r²SCAN + Landauer transport run on the hcp Ru(0001) / about 10 Å of melt-quenched W2B / hcp Ru(0001) junction, the lowest in energy of 3 small samples, listed from the bottom up, close-packed rows parallel (remark: this method missed its lab check on sharp joins of pure metals; a learned potential made the glass; the film has reacted with the leads) finished: resistance-area product = 2.32 fΩ m², mean probability of electron backscattering at the interface = 79.7 %, Landauer conductance divided by cross-sectional area = 0.3440 ×10¹⁵ S/m²
DD-r²SCAN run on InGaZnO4 (indium gallium zinc oxide) [P2/m], native gallium interstitial (Ga_i), ordered cations, spin moment of 0 μB in the +3 charge state and 1 μB in the +2 charge state, with the +3 state in a metastable geometry (remark: the same atoms are lower as another defect; one charge is never the lowest (negative U); from an extrapolated curve; such values missed their lab check) finished: reorganization energy in charge state +2, from the optimized geometry of charge state +3 = 1.00 eV, Huang–Rhys factor for lattice relaxation after the charge-state change +3 → +2, evaluated in charge state +2 = 25
rev-vdW-DF2 run on Sb adatom defect on a suspended 1T-SnSe2 monolayer (remark: depends on the cell's size; not checked against measurements) finished: E_f(q = 0), referenced to bulk Sb = 0.44 eV
CCSD(T)//ωB97X-D3(BJ) run on gas-phase dissociative ionization e⁻ + LaH(OMe)2 → LaH(OMe)⁺ + OCH3 + 2 e⁻ (remark: not checked against measurements) finished: 0 K thermochemical threshold energy = 9.97 eV
RPBE on rescaled r²SCAN geometries run on RuAl [Pm-3m], free-standing 0.75 nm thick (100) film, 5 atomic layers, both faces Al-terminated, with 5.6 H atoms/nm² adsorbed in an ordered layer on the top face, 300 K, current along [011] (remark: not checked against measurements) finished: ballistic conductance per unit width at E − EF = -0.2 eV = 7.64 G₀/nm, ballistic conductance per unit width at E − EF = -0.1 eV = 5.94 G₀/nm, ballistic conductance per unit width at E − EF = +0.1 eV = 4.66 G₀/nm, ballistic conductance per unit width at E − EF = +0.2 eV = 4.50 G₀/nm
r²SCAN run on rhombohedral LaAlO3 [R-3c], vacancy of Al, charge -3 finished: mean Bader charge on 6 O atoms at 2.1 Å from the defect centre = -1.45 e, mean Bader charge on 8 La atoms at 3.1 Å from the defect centre = 2.13 e, mean Bader charge on 3 Al atoms at 3.8 Å from the defect centre = 2.51 e
r²SCAN run on non-crystalline In–Ga–Zn oxide with [In]:[Ga]:[Zn] = 10:1:1, In atom (bonded to 6 O at 2.10 to 2.32 Å) (the lower in coupling of 2 such), quenched, defect-free, sample ID 2 (remark: such values missed their lab check, which had only other elements; a learned potential made the glass) finished: ¹¹⁵In NMR quadrupolar coupling parameter C_Q = -162 MHz, asymmetry parameter of the nuclear quadrupole interaction = 0.57
ωB97X-D3(BJ) run on gaseous GaCl3(NMe3)⁻, doublet, anion of: trichloro(trimethylamine)gallium finished: net Hirshfeld charge on the Ga atom = 0.22 e, net charge on each Cl atom from Hirshfeld population analysis = -0.40 e, Hirshfeld charge on the trimethylamine ligand = -0.01 e, Hirshfeld spin population on the Ga atom = 0.53, unpaired spin population on each chlorine from Hirshfeld analysis = 0.15, Hirshfeld spin population on the trimethylamine ligand = 0.02
r²SCAN+rVV10//rev-vdW-DF2 run on reaction Ru(hfac)(CO)* → Ru(hfac)* + CO* on Ru(0001), hfac: hexafluoroacetylacetonate (remark: this method puts whole depositions too far uphill) finished: surface reaction energy ΔE, each adsorbate in its own cell = -0.06 eV
r²SCAN on r²SCAN+rVV10 geometries run on clean α-Al2O3(0001), surface Al atom (bonded to 3 O, and to N of the adsorbate; 0.5 Å above the adsorbate-free surface's top heavy atom) beside reacted Ta(NMe2)5 (split into C8H24N4Ta (on Al and O) and C2H6N (on Al)), coverage 0.73 × 10¹⁴ cm⁻² (remark: other products may be lower) finished: atoms-in-molecules (AIM) charge on Al in the ground state = 2.47 e, Bader atomic charge q(Al) in the core-hole final state, hole charge counted = 2.93 e
scalar-relativistic r²SCAN run on isolated neutral H–Mg diatomic system, lowest state found, E_int/Vnn, with Vnn the nuclear repulsion energy (remark: not checked against measurements) finished: screening function of the repulsive pair potential at 0.25 Å = 0.289, screening function of the repulsive pair potential at 0.3 Å = 0.234, screening function of the repulsive pair potential at 0.35 Å = 0.194, screening function of the repulsive pair potential at 0.4 Å = 0.165, screening function of the repulsive pair potential at 0.45 Å = 0.143, screening function of the repulsive pair potential at 0.5 Å = 0.126
RPBE//rev-vdW-DF2 run on CH3OH(ads) → CH3O(ads) + H(ads) on Rh(111) at a Cl precoverage of 6.0 nm⁻², simulation cell of 1.01 nm² in the surface plane (remark: not checked against measurements) finished: surface reaction energy ΔE, each adsorbate in its own cell = 0.70 eV
r²SCAN on HSE06 geometries run on low quartz (silicon(IV) oxide), pair made of carbon incorporated on the silicon sublattice and tin incorporated on the silicon sublattice (C_Si–Sn_Si), charge +1, spin 1/2, about C1 symmetry, nucleus: Si with 4 O at 1.60 to 1.67 Å, 1.67 Å from the atom with the most spin (remark: the isotropic part lacks core polarization) finished: ²⁹Si isotropic hf coupling (Axx + Ayy + Azz)/3 = 40.9 MHz, anisotropic ²⁹Si hyperfine constant b (A∥ = a + 2b) = -0.79 MHz
r²SCAN + Kubo-Greenwood on PBEsol geometries run on TaN (tantalum(III) nitride) [Fm-3m], Al randomly substituted for Ta, c = 2.9/100 per lattice site, or 6% relative to Ta sites only, static ions, directional average (remark: not checked against measurements; unreliable and perhaps mostly an artifact, as the method gives even the perfect crystal a sizable resistivity; the perfect host distorts too; part may come from the host's own distortion) finished: residual electrical resistivity = 44.5 uOhm cm, concentration-normalised residual resistivity of the defects = 15 μΩ cm per % of sites
optB88-vdW//r²SCAN+rVV10 run on amorphous Si3N4 with surface densities of 4.3 NH2 and 4.3 NH per nm², reaction N-H* + SiMe2(tBu)(NMe2) → N-SiMe2(tBu)* + HNMe2 (SiMe2(tBu)(NMe2) = (tert-butyl)(dimethylamino)dimethylsilane), lateral cell area: 1.16 nm² (remark: not checked against measurements; its edge-sharing tetrahedra may be unusually reactive; one patch of a glass that a learned potential made; the slab has a lower form) finished: final-state energy with products adsorbed, relative to reactants at infinite separation = -1.07 eV, ΔE, separated reactants → separated products = -0.63 eV, energy cost of desorbing the volatile by-product = 0.43 eV
RPBE//rev-vdW-DF2 run on step in which adsorbed CH3C(CH2)CH3 and adsorbed O react to give adsorbed CH3C(CH2)CH2 and adsorbed OH on Mo(110) (remark: not checked against measurements) finished: surface reaction energy ΔE, each adsorbate in its own cell = 0.36 eV
r²SCAN + Boltzmann transport with a constant mean free path run on BaZn5 [Cmcm], crystal structure from r²SCAN, lattice constants ordered c < b < a (remark: this method missed its lab check) finished: low-field ordinary Hall constant at 295 K for a field applied along the a direction (positive if hole-like) = 7.57 ×10⁻¹⁰ m³/C, ordinary Hall effect (OHE) coefficient in a weak b-axis magnetic field at 295 K (negative for electrons) = 5.55 ×10⁻¹⁰ m³/C, RH (ordinary, B → 0, B ∥ c, T = 295 K, negative if electron-like) = -0.664 ×10⁻¹⁰ m³/C, ordinary Hall coefficient R0 in the weak-field limit at 295 K, averaged over directions (negative for electron-like carriers) = 4.15 ×10⁻¹⁰ m³/C
detailed balance with unit sticking on optB88-vdW//rev-vdW-DF2 run on SiI3CH3 adsorbed on Si-terminated Mo3Si(110) (remark: the same calculation in rev-vdW-DF2 missed its lab check on binding energies) finished: log10 of the thermal desorption rate constant k_des in s⁻¹ at 200 °C = -5.0, log10 of the thermal desorption rate constant k_des in s⁻¹ at 300 °C = -1.2, log10 of the thermal desorption rate constant k_des in s⁻¹ at 400 °C = 1.5
RPBE on r²SCAN+rVV10 geometries run on one Cr atom on free-standing monolayer InSe with one Se vacancy in the upper face (remark: not checked against measurements) finished: energy barrier for passing through the monolayer from its lowest-energy site = 1.57 eV
r²SCAN+rVV10 run on isolated slab with 5 metal-atom layers built from bulk ferroelectric Pca21 Hf0.5Zr0.5O2 in the (111) orientation, polar c axis, alternating Hf/Zr planes, 2 × (O → 2 F) per 45 Å² surface cell on each side (remark: not checked against measurements) finished: cation sublattice layer spacing L1–L2 (L1 at the positive face of the polarization P) = 2.971 angstrom, cation sublattice layer spacing L2–L3 (L1 at the positive face of the polarization P) = 2.968 angstrom, cation sublattice layer spacing L3–L4 (L1 at the positive face of the polarization P) = 2.970 angstrom, cation sublattice layer spacing L4–L5 (L1 at the positive face of the polarization P) = 2.981 angstrom
PBEsol run on a 2-atom Ir cluster on bare monoclinic HfO2(-111), lowest form found, unreacted with the surface (remark: the same calculation in r2SCAN+rVV10 missed its lab check; rests on an intact structure that is metastable against reacting with the surface) finished: Eb/n relative to isolated adatoms (positive = attractive) = 1.33 eV, ΔE for detaching one adatom to infinite separation on the surface = 2.66 eV, formation energy per atom relative to the bulk metal = 3.53 eV, energy released per atom on forming the adsorbed cluster from free gas-phase atoms (positive if exothermic) = 4.84 eV
a collision-limit estimate on ωB97M-V//PBE0-D3(BJ) run on gas-phase reaction SiEt(OMe)3 → Si(OMe)3 + Et (remark: not checked against measurements) finished: upper-bound log10 k(p→∞) at 200 °C, with k in s⁻¹ = -23.8, upper-bound log10 k(p→∞) at 300 °C, with k in s⁻¹ = -16.2, upper-bound log10 k(p→∞) at 400 °C, with k in s⁻¹ = -10.8
r²SCAN run on oxygen interstitial (O_i) in amorphous In2O3, charge -1, with O bonded to In at 2.14 Å, In at 2.15 Å, In at 2.20 Å, In at 2.24 Å (remark: a learned potential made the glass) finished: atoms-in-molecules (AIM) charge on that oxygen atom = -1.30 e
RPBE at r²SCAN's lattice run on anatase titanium(IV) oxide [I4_1/amd], pair made of interstitial hydrogen and interstitial hydrogen (H_i–H_i), charge +2, C2h symmetry, local vibrational mode: the 3rd highest of 4, shared by the defect's H and H finished: vibrational frequency in the harmonic approximation = 931 cm-1
r²SCAN run on AlP (aluminum monophosphide) [F-43m], intrinsic Frank partial, b = 1/3⟨111⟩, line direction ⟨110⟩, stacking fault on (111), lowest-energy core structure found, dislocation dipole array with core separation 19 Å (remark: not checked against measurements) finished: length of the shortest aluminum-phosphorus bond at the Al core = 2.30 angstrom, largest Al–P bond distance at the Al core = 2.54 angstrom, minimum Al-Al bond length at the Al core = 2.59 angstrom, length of the most extended aluminum–aluminum bond at the aluminum core = 2.70 angstrom
HSE06-D3(BJ)//r²SCAN+rVV10 run on clean Al0.25Ga0.75N (10-10), reaction NH3(g) → NH2* + H* (dissociative adsorption; NH2 goes to the Ga atom and H to the N atom) at two bonded surface atoms (bare Ga and bare N), 1.29 nm² slab cell (remark: not checked against measurements; one random arrangement of the alloy; the adsorbed state is at another site) finished: binding energy before reaction (negative if bound) = -1.99 eV
r²SCAN on r²SCAN+rVV10 geometries run on Ta2O5 in non-crystalline form, reaction Ta-O + NH3 → Ta-NH2 + H-O of one molecule with one Ta-O bond, at a typical 2.13 Å bond making Ta–O–Ta angles of 98° and 147°, target Ta bonded to 6 O, leaving O to 3 Ta (remark: the same calculation in r2SCAN+rVV10 missed its lab check on reaction energies; a learned potential made the glass; other bonds change too; the search is unsure in glasses with a metal; the attacked bond doesn't fully break) finished: ΔE_rxn (vs. free molecule + empty glass, negative = favourable) = 1.42 eV
r²SCAN ΔSCF on r²SCAN+rVV10 geometries run on clean C54 TiSi2(001) surface, N atom (bonded to 2 C, and to Si and Ti of the surface) of intact adsorbed pyridine, coverage 0.64 × 10¹⁴ cm⁻² (remark: not checked against measurements; the thin slab distorts; the surface is metastable, as it has a lower form) finished: core-level N 1s binding-energy shift (relative to N bonded to 2 C in gaseous pyridine, after adding the adsorbate-free surface's work function) = -2.00 eV, initial-state part of the N 1s shift (relative to N bonded to 2 C in gaseous pyridine, after adding the adsorbate-free surface's work function) = 1.16 eV, final-state (screening) part of the N 1s shift (relative to N bonded to 2 C in gaseous pyridine, after adding the adsorbate-free surface's work function) = -3.16 eV
ωB97X-D3(BJ) run on gaseous RhBr3, name: rhodium tribromide (remark: a ground state's spin is unsure) finished: net Hirshfeld charge on the Rh atom = 0.37 e, net charge on each Br atom from Hirshfeld population analysis = -0.12 e
r²SCAN+rVV10 run on wurtzite AlN with Lu on 16.7% of the cation sites, (0001) film at 0% biaxial strain, one quasi-random Al40Lu8N48 cell, uniform polarization reversal through the layered hexagonal structure (remark: this method missed its lab check; real films switch at far lower fields) finished: intrinsic coercive field from the maximum slope of the switching path, forward = 32.4 MV/cm, intrinsic coercive field from the maximum slope of the switching path, backward = 32.3 MV/cm
HSE06-D3(BJ)//r²SCAN+rVV10 run on GaN(10-10) surface with one OH on every surface Ga atom and one H on every surface N atom, etch step *NH + HF(g) → F (on 1 H) + *NH-H (HF splitting its H-F bond), periodic slab with a lateral area of 0.99 nm² (remark: the path only exchanges a proton, and ends with the molecule whole) finished: calculated HOMO–LUMO gap of the thin slab at the transition state, including surface states = 3.55 eV
rev-vdW-DF2 run on Ta2Si (ditantalum silicide) [I4/mcm] finished: maximum phonon frequency without non-analytical term correction (NAC) = 436 cm-1, zero-point energy = 0.039 eV atom⁻¹, vibrational entropy S_vib(298 K), per mol f.u. = 90.3 J/(mol K)